{"compound": "NpBr2F", "space_group": "R3m", "method": "r²SCAN+rVV10", "energy cost of exfoliation per unit area (ΔE_exf) [meV/Å^2]": 12.4, "E_exf per atom [meV atom⁻¹]": 46, "work function difference ΔΦ between the two faces of the monolayer [eV]": 0.32}
{"compound": "Hf2NbSe6", "space_group": "C2/m", "method": "r²SCAN+rVV10", "energy cost of exfoliation per unit area (ΔE_exf) [meV/Å^2]": 18.7, "E_exf per atom [meV atom⁻¹]": 73, "exfoliation energy relative to a lower-energy bulk stacking [meV/Å^2]": 21.1, "monolayer DOS at E_F [per eV per atom]": 0.36, "monolayer work function [eV]": 5.22}
{"compound": "AuAsSe", "space_group": "P21/c", "method": "r²SCAN+rVV10", "energy cost of exfoliation per unit area (ΔE_exf) [meV/Å^2]": 25.9, "E_exf per atom [meV atom⁻¹]": 148, "monolayer ionization energy [eV]": 5.37}
{"compound": "C6H4BrHgNO2", "space_group": "C2/c", "method": "r²SCAN+rVV10", "energy cost of exfoliation per unit area (ΔE_exf) [meV/Å^2]": 24.3, "E_exf per atom [meV atom⁻¹]": 41, "monolayer ionization energy [eV]": 5.64, "depth of the monolayer conduction band minimum below the vacuum level [eV]": 2.47}